Calculated properties

LuYOsMg in F-43m | r²SCAN | density of states within about 0.2 eV of the Fermi level 0.576 states/eV per atom | mean Fermi velocity 4.652 10⁵ m/s
zirconium(III) nitride in F-43m, on the lattice of NbN | GGA-PBEsol | density of states within about 0.2 eV of the Fermi level 0.313 states/eV per atom | mean Fermi velocity 7.174 10⁵ m/s
columbium, at 6 GPa | GGA-PBE | density of states within about 0.2 eV of the Fermi level 1.417 states/eV per atom | mean Fermi velocity 5.945 10⁵ m/s
Ga3NAs2 in P3m1 | r2SCAN+D3(BJ) | density of states within about 0.2 eV of the Fermi level 0.081 states/eV per atom
Mn3Fe3GaGe in P4mm, +2.25% biaxial strain in the (001) plane, other dimensions held | r²SCAN | density of states within about 0.2 eV of the Fermi level 0.716 states/eV per atom | spin polarisation near the Fermi level -74.83 % | largest spin moment on one atom 3.069 μB
Fe2CoNiB4 in Pm, +1% biaxial strain in the (001) plane | vdW-DF | density of states within about 0.2 eV of the Fermi level 0.505 states/eV per atom | spin polarisation near the Fermi level -56.78 % | largest spin moment on one atom 0.835 μB
CSi7 in Amm2 | GFN1-xTB (tight binding) | density of states within about 0.2 eV of the Fermi level 0.145 states/eV per atom
TaWRu3Co3 in P4mm, -0.75% biaxial strain in the (001) plane | r²SCAN | density of states within about 0.2 eV of the Fermi level 0.756 states/eV per atom | energy relative to the unstrained cell 1.924 meV/atom | mean in-plane stress, positive in tension -3.199 GPa
WTiO4 in Cmmm | GGA-PBEsol | density of states within about 0.2 eV of the Fermi level 0.584 states/eV per atom
SrZn2Sb2 in P-3m1 | optB88-vdW (remark: doubtful) | density of states within about 0.2 eV of the Fermi level 0.047 states/eV per atom
Nb3SnSe2S6, nanosheet, +6% biaxial strain in its plane | WC | density of states within about 0.2 eV of the Fermi level 0.392 states/eV per atom
AgCuIn in P3m1 | r2SCAN+rVV10 | density of states within about 0.2 eV of the Fermi level 0.255 states/eV per atom | mean Fermi velocity 11.52 10⁵ m/s